First-principles data

With PET-OMat-S (machine-learned potential), we obtain for a (100)-oriented surface of tetragonal ordered Cd₀.₅Hg₀.₅S in P4̄m2 (10.4 Å thick) a surface energy per unit area of 0.26 J m⁻².

Calculations on a substitutional Fe impurity at the vanadium site (Fe_V) in rhombohedral N₆Nb₄TaV in R3 (substitution level 1/4) with PBEsol yield a DOS within ~0.4 eV of EF of 0.252 states/eV per atom, a spin polarization ratio near the Fermi energy of -1.25 %, a net spin magnetisation per cell of 3.018 μ_B and a maximum local spin moment of 2.781 μ_B.

Calculations on a substitutional Al impurity at the Ge site (AlGe) in monoclinic Ag₂GeIn₂Se₆ in Cc (substitution level 1/4) with r²SCAN+D3(BJ) (remark: doubtful: it includes the strain energy of another functional's geometry) yield an energy of substitution of -0.85 eV.

With LDA, we obtain for a (110)-oriented surface of tetragonal AgCa₅ in P4/mmm (5.3 Å thick) (remark: doubtful: it includes the strain energy of another functional's geometry) a surface energy per unit area of 0.71 J m⁻².

Calculations on hexagonal Co₅Si₃ in P6₃/mcm with HSE06 yield a DOS within ~0.4 eV of EF of 0.189 states/eV per atom, a spin polarization ratio near the Fermi energy of -26.02 % and a maximum local spin moment of 1.629 μ_B.

Calculations on tetragonal La₂MnRh₃Sb₄ in P4̄m2 with PBEsol yield a DOS within ~0.4 eV of EF of 0.578 states/eV per atom, a spin polarization ratio near the Fermi energy of -4.01 % and a maximum local spin moment of 3.419 μ_B.

Calculations on a neutral Ta vacancy (14-fold site) in a sheet of Ta2Se (54-atom cell, Se-rich) with PBEsol (remark: doubtful) yield an energy of formation of 2.54 eV.

With HSE06, we obtain for a film with its surfaces parallel to the (110) planes of Ni₂PdZn₃ (ca. 8 Å thick, outermost nickel exchanged for manganese) a work function Φ of 4.56 eV.

Calculations on In substituting for Pb (site 1 of 4) in Pb7S5Se2 in C2/m (1 in 21) with HSE06 (remark: doubtful: it includes the strain energy of another functional's geometry) yield an energy of substitution of 0.74 eV.

With PBEsol+DMFT, we obtain for VIrGa in P-62m a maximum dynamically screened moment of a d shell in the paramagnetic state of 0.325 μ_B, a largest instantaneous d-electron local moment of 1.904 μ_B and a quasiparticle mass enhancement factor m*/mb of 1.292.

Calculations on a substitutional Zr impurity at the Hg site (ZrHg) in tetragonal Cu₂HgSnTe₄ in I4̄2m (substitution level 1/4) with r²SCAN+D3(BJ) (remark: doubtful) yield a net spin magnetisation per cell of 0.445 μ_B and a maximum local spin moment of 0.230 μ_B.

With OFR2, we obtain for a substitutional Cu impurity at the Ni site (CuNi) (site 1 of 3) in hexagonal Ni₇Ta in P6̄m2 (substitution level 1/21) (remark: doubtful: it includes the strain energy of another functional's geometry) an energy of substitution of -0.04 eV.

With rVV10, we obtain for Co3Pt2NiSi3 in P3m1 a DOS within ~0.4 eV of EF of 0.739 states/eV per atom.

Calculations on a substitutional Ag impurity at the Ca site (AgCa) (site 2 of 2) in two-layer pseudowollastonite (CaO₃Si) (substitution level 1/6) with AM05 yield a net spin magnetisation per cell of 0.999 μ_B and a maximum local spin moment of 0.460 μ_B.

Calculations on a (112̄0)-oriented surface of rhombohedral AgBrO₂Sr₂ in R3̄m (4.0 Å thick) with r²SCAN+D3(BJ) yield an ionization energy of 4.07 eV.

With HSE06, we obtain for hexagonal Cd₂Cu₃Si in P6₃/mmc (remark: doubtful: it includes the strain energy of another functional's geometry) a formation energy from the elements of -0.03 eV/atom.

With r²SCAN, we obtain for a (110)-oriented surface of cubic GaMnNiRh in F4̄3m (8.3 Å thick) a total magnetic moment per atom of 1.19 μ_B/atom.

With PET-OMAD-S (machine-learned potential), we obtain for a neutral Ge-on-Si antisite (GeSi) in tetragonal ordered Hf₂Ge₀.₅Si₀.₅ in I422 (24-atom supercell, referenced to the pure elements) an energy of formation of 0.21 eV.

With TASK, we obtain for orthorhombic ordered In₀.₅Al₀.₅P₀.₂₅Sb₀.₅As₀.₂₅ in Cmm2 a me* of 0.17 m_0.

Calculations on a (110)-oriented surface of tetragonal PtRh in P4/nmm (7.7 Å thick) with PBEsol+DMFT yield a maximum dynamically screened moment of a d shell in the paramagnetic state of 0.281 μ_B, a largest instantaneous d-electron local moment of 1.341 μ_B and a quasiparticle mass enhancement factor m*/mb of 1.218.

Calculations on a substitutional Zn impurity at the Cu site (ZnCu) in tetragonal AuCuIn in I4mm (substitution level 1/9) with vdW-DF-cx (remark: doubtful: it includes the strain energy of another functional's geometry) yield an energy of substitution of -0.12 eV.

With N12, we obtain for a film with its surfaces parallel to the (101̄1) planes of Si₂Y (ca. 8 Å thick, outermost silicon exchanged for gallium) a DOS within ~0.2 eV of EF of 0.453 states/eV per atom.

Calculations on In substituting for Y in YZrN2 in P4/mmm (1 in 8) with HSE06 yield a DOS within ~0.4 eV of EF of 0.180 states/eV per atom.

With PBEsol, we obtain for a (110)-oriented surface of cubic AlIrLiTa in F4̄3m (19.4 Å thick) a work function Φ of 3.82 eV.